Ni(111) surface carrying 14.4 adsorbed chlorine atoms per nm², with no termination before adsorption, reaction 1/2 Cl2(g) → Cl(surface), periodic surface cell, 0.62 nm² in area by rev-vdW-DF2//r²SCAN+rVV10 (remark: r2SCAN+rVV10 missed its lab check; a rebuilt layer, which a real surface needn't reach; its electronic state is in doubt) => avg. reaction energy, zero to current coverage -1.33 eV, mean energy change of the reaction on going from 9.6 nm⁻² to this coverage -0.72 eV
rearranged form of bare monoclinic HfO2(001), after replacing 2.8 O per nm² by S, reaction O(surface) + H2S(g) → S(surface) + H2O(g), periodic surface cell, 1.05 nm² in area by r²SCAN+rVV10 (remark: not checked against measurements) => avg. reaction energy, zero to current coverage -0.28 eV, mean energy change of the reaction on going from 0.9 nm⁻² to this coverage -0.24 eV
initially bare AlN(10-10), after adsorbing 6.5 Cl per nm², reaction HCl(g) → Cl(surface) + 1/2 H2(g), 0.93 nm² cell by rev-vdW-DF2//r²SCAN+rVV10 (remark: not checked against measurements; a rebuilt layer, which a real surface needn't reach) => avg. reaction energy, zero to current coverage -1.29 eV
initially bare Si0.5Ge0.5(100), with buckled dimers (p(2×2)), after adsorbing 3.3 Br per nm², reaction HBr(g) → Br(surface) + 1/2 H2(g), 1.23 nm² cell by HSE06//r²SCAN+rVV10 (remark: r2SCAN+rVV10 missed its lab check on metals; one random arrangement of the alloy) => avg. reaction energy, zero to current coverage -1.52 eV
surface obtained from the bare (111) face of bixbyite-structured In2O3 by exchanging 1.7 O per nm² for 2 Br apiece, reaction O(surface) + Br2(g) → 2 Br(surface) + 1/2 O2(g), periodic surface cell, 1.78 nm² in area by r²SCAN+rVV10 (remark: not checked against measurements) => avg. reaction energy, zero to current coverage -1.96 eV
rearranged form of amorphous Al2O3 with OH, after replacing 3.6 OH per nm² by Cl, reaction OH(surface) + 1/2 Cl2(g) → Cl(surface) + 1/2 O2(g) + 1/2 H2(g), 1.11 nm² cell by RPBE//r²SCAN+rVV10 (remark: not checked against measurements; a rebuilt layer, which a real surface needn't reach; one patch of a glass that a learned potential made) => avg. reaction energy, zero to current coverage 1.34 eV
initially adsorbate-free β-Ga2O3(010) surface in a rearranged configuration, with O atoms replaced at an areal density of 0.7 nm⁻², each by 2 F, reaction O(surface) + 2 HF(g) → 2 F(surface) + H2O(g), periodic surface cell, 1.37 nm² in area by rev-vdW-DF2//r²SCAN+rVV10 (remark: not checked against measurements; a rebuilt layer, which a real surface needn't reach) => avg. reaction energy, zero to current coverage -2.02 eV
Si(110), with one H on each top Si atom, after adsorbing 1.6 HF per nm², reaction HF(g) → HF(surface, split or whole), 1.25 nm² cell by HSE06//r²SCAN+rVV10 (remark: r2SCAN+rVV10 missed its lab check on metals; a rebuilt layer, which a real surface needn't reach) => avg. reaction energy, zero to current coverage -0.80 eV, mean energy change of the reaction on going from 0.8 nm⁻² to this coverage -1.09 eV
initially bare Ge(100), with buckled dimers (p(2×2)), after adsorbing 6.3 Cl per nm², reaction 1/2 Cl2(g) → Cl(surface), 1.28 nm² cell by rev-vdW-DF2//r²SCAN+rVV10 (remark: r2SCAN+rVV10 missed its lab check on metals) => avg. reaction energy, zero to current coverage -1.96 eV, mean energy change of the reaction on going from 4.7 nm⁻² to this coverage -1.90 eV
initially bare Ir(111), after adsorbing 15.7 S per nm², reaction H2S(g) → S(surface) + H2(g), 0.76 nm² cell by r²SCAN+rVV10 (remark: this method missed its lab check; a rebuilt layer, which a real surface needn't reach) => avg. reaction energy, zero to current coverage -0.77 eV
Al(100) surface carrying 3.1 adsorbed oxygen atoms per nm², with no termination before adsorption, reaction 1/2 O2(g) → O(surface), periodic surface cell, 1.27 nm² in area by RPBE//r²SCAN+rVV10 (remark: r2SCAN+rVV10 missed its lab check; a rebuilt layer, which a real surface needn't reach) => avg. reaction energy, zero to current coverage -4.04 eV, mean energy change of the reaction on going from 0.8 nm⁻² to this coverage -4.16 eV
initially bare wurtzite ZnO(10-10), after replacing 3.0 O per nm² by S, reaction O(surface) + H2S(g) → S(surface) + H2O(g), 1.34 nm² cell by RPBE//r²SCAN+rVV10 (remark: not checked against measurements) => avg. reaction energy, zero to current coverage -1.09 eV, mean energy change of the reaction on going from 1.5 nm⁻² to this coverage -1.08 eV
hydroxylated rutile SnO2(110), with 4.7 terminal OH and 4.7 bridging OH per nm², after replacing 7.0 OH per nm² by Cl, reaction OH(surface) + HCl(g) → Cl(surface) + H2O(g), periodic surface cell, 1.29 nm² in area by r²SCAN+rVV10 (remark: not checked against measurements; sensitive to the slab's thickness) => avg. reaction energy, zero to current coverage -0.12 eV, mean energy change of the reaction on going from 4.7 nm⁻² to this coverage 0.21 eV
initially bare TiN(100), after adsorbing 5.6 F per nm², reaction 1/2 F2(g) → F(surface), 0.71 nm² cell by RPBE//r²SCAN+rVV10 (remark: not checked against measurements) => avg. reaction energy, zero to current coverage -4.00 eV, mean energy change of the reaction on going from 2.8 nm⁻² to this coverage -3.92 eV
SiO2 (amorphous, OH-terminated, rearranged) with F substituted for OH at an areal density of 0.7 nm⁻², reaction OH(surface) + HF(g) → F(surface) + H2O(g), periodic surface cell, 1.45 nm² in area by (RPA+rSE)@PBEsol//r²SCAN+rVV10 (remark: not checked against measurements; one patch of a glass that a learned potential made) => avg. reaction energy, zero to current coverage -0.40 eV
initially bare β-Si3N4(10-10), after adsorbing 3.0 Cl per nm², reaction 1/2 Cl2(g) → Cl(surface), 1.32 nm² cell by HSE06//r²SCAN+rVV10 (remark: not checked against measurements; a rebuilt layer, which a real surface needn't reach) => avg. reaction energy, zero to current coverage -3.07 eV, mean energy change of the reaction on going from 1.5 nm⁻² to this coverage -3.12 eV